formula  system  functional  remark  lower limit of log10 of the uptake rate on W(110) over that on Si3N4 (150 °C)  lower limit of log10 of the uptake rate on W(110) over that on Si3N4 (250 °C)  lower limit of log10 of the uptake rate on W(110) over that on Si3N4 (350 °C)  upper limit of log10 of the uptake rate on W(110) over that on Si3N4 (150 °C)  upper limit of log10 of the uptake rate on W(110) over that on Si3N4 (250 °C)  upper limit of log10 of the uptake rate on W(110) over that on Si3N4 (350 °C)
bare W(110) vs. amorphous Si<sub>3</sub>N<sub>4</sub>, NH<sub>2</sub> and NH densities 4.3 and 4.3 nm⁻²  initial uptake of dichlorobis(cyclopentadienyl)hafnium after the inhibitor acetylacetone (enol) (100 Pa; a full layer wherever it stays), 10 Pa precursor partial pressure  transition-state theory on r2SCAN+rVV10 (no better than guessing on published processes)  this method missed its lab check on sticking probabilities; first steps on ideal surfaces, not a film's selectivity; one patch of a glass that a learned potential made; the limits are for a further step that takes 1 s or no time; the reference surface relaxed to a lower form; the slab has a lower form; this approach missed its lab check on selectivity; uptake on W(110) may be too high  -8.4  -9.9  -10.6  2.7  1.7  1.2